Task: estimate the SevenNet-0 (machine-learned potential) result for Ba3Tl2O5Se in P4/mmm.
Answer: lowest optical phonon at the zone centre (negative if imaginary) -88.74 cm⁻¹